We ran r²SCAN on WTaS3Se (space group P3m1) and found that its electronic density of states near the Fermi level (within about 0.2 eV) is 0.389 states/eV per atom.
We ran PET-MAD-S 1.6+D3(BJ) (machine-learned potential) on ordered YGaAl0.5In0.5N3 (space group P1) and found that its volume per atom is 14 Å^3/atom.
When HfSnS4 (space group P-3m1) is calculated with GW (G0W0 from LDA), the computed energy gap is 1.9 eV.
When ordered InP0.25As0.75 (space group Pmm2) is calculated with GGA-PBEsol, the volume per atom is 28 Å^3/atom.